DFT results

At the PBEsol level, a Mo$_{\mathrm{Ti}}$ center in TiNi$_2$Al$_3$ in #123 (1 out of 4) shows a near-Fermi-level density of states (DOS, window half-width ≈ 0.4 eV) of 0.509 states/eV per atom.